{"compound": "monoclinic zirconium(IV) oxide", "space_group": "P2₁/c", "system": "F_O–Fᵢ center, defect charge +1, S = 1/2, O position (3 × Zr, d_avg = 2.09 Å), ~C1 point symmetry", "method": "hybrid DFT (HSE06)", "total net spin on fluorine atoms [electrons]": 0.13, "total net spin on oxygen atoms [electrons]": 0.91, "total net spin on zirconium atoms [electrons]": -0.03}